Ru2Si (001) [Pnma], 3.7 Å thick by DFT-PBE => work function Φ 4.33 eV
CoFe (010) [Cmmm], 8.1 Å thick by DFT-PBE => work function Φ 4.87 eV
Zr2N (100) [P4_2/mnm], 8.1 Å thick by DFT (r2SCAN) => work function Φ 3.33 eV
fcc Cu (001), 5.3 Å thick by r2SCAN+D3(BJ) => work function Φ 4.65 eV [experiment: work function 4.59 eV (fcc, single crystal, (001) face)]
tetragonal rutile VO2 (001), 7.1 Å thick by DFT-PBEsol => work function Φ 4.91 eV [experiment: VO2 (P21/c): work function 4.81 eV]
TaNbC2 [P-6m2], (11-20) surface, 4.5 Å film by DFT (LDA) => work function Φ 4.19 eV
YCl [R-3m], nanosheet, 2 layers thick by r2SCAN+rVV10 => work function Φ 4.65 eV
orthorhombic PtSi (001) [Pnma], 8.9 Å thick by DFT-PBEsol => work function Φ 4.84 eV [experiment: PtSi (Pnma): work function 5.4 eV (approximate mid-value of reported values)]